Simulation summary

ScInN$_2$ [P4/mmm, #123] was studied in PBEsol, where its formation energy from the elements equals -0.90 eV per atom.
Mg$_3$Be [P6$_3$/mmc, #194] was studied in PBEsol, where its formation energy from the elements equals 0.24 eV per atom.
Within r2SCAN, AlZrC2 [R-3m] is found to have a formation energy from the elements of -0.18 eV per atom.
Within PBEsol, CsAu3Te2 [P-3m1] is found to have a formation energy from the elements of -0.30 eV per atom.
B2 cobalt aluminide [Pm$\bar{3}$m, #221] was studied in PBE, where its formation energy from the elements equals -0.61 eV per atom. Measurements on it find a formation enthalpy of -26.4 kcal/mol, or -0.572 eV/atom (298 K).
Within PBEsol, SrGe2 [P-3m1] is found to have a formation energy from the elements of -0.54 eV per atom.
L12 Pd$_3$Sn [Pm$\bar{3}$m, #221] was studied in r2SCAN (remark: doubtful: it includes the strain energy of another functional's geometry), where its formation energy from the elements equals -0.49 eV per atom.
Within PBE, TiHfCN [P3m1, #156] (remark: doubtful: it includes the strain energy of another functional's geometry) is found to have a formation energy from the elements of -1.22 eV per atom.
Within WC, W2Ge3 [I4/mmm] (remark: doubtful: it includes the strain energy of another functional's geometry) is found to have a formation energy from the elements of 0.21 eV per atom.
Within PBEsol, NbTi$_3$N$_4$ [P4/mmm, #123] is found to have a formation energy from the elements of -1.73 eV per atom.
AlIn$_3$N$_4$ [P$\bar{4}$3m, #215] was studied in PBEsol, where its formation energy from the elements equals -0.35 eV per atom.
B2 CaHg was studied in PBEsol, where its formation energy from the elements equals -0.61 eV per atom. As measured, it has a formation enthalpy of -114 kJ/mol (298 K, Knudsen effusion mass spectrometry).